DFT results

According to LAK on r²SCAN geometries, an O atom (bonded to 2 In and 1 Ga; to 3 In and 1 Ga without the defect; 2.78 Å from the defect) at interstitial H (charge +1; as a hydroxyl; nearest metals Ga at 2.4 Å, Ga at 2.6 Å, In at 2.7 Å, In at 2.8 Å and Ga at 2.9 Å) in melt-quenched amorphous InGaZnO₄ (quench rate 270 K/ps) (remark: such values missed their lab check; a learned potential made the glass) has a NQCC C_Q for ¹⁷O of 2.82 MHz.